Simulation summary

We ran MACE-MPA-0 (machine-learned potential) on Li8Cr (space group I4/mmm, no. 139) (remark: doubtful: it relaxed to a cell whose proportions differ from the given one's by over 8%) and found that its elastic constant C11 is 42.54 GPa, its elastic constant C12 is -2.56 GPa, its elastic constant C13 is 13.35 GPa, its elastic constant C33 is 22.74 GPa and its elastic constant C44 is 11.84 GPa.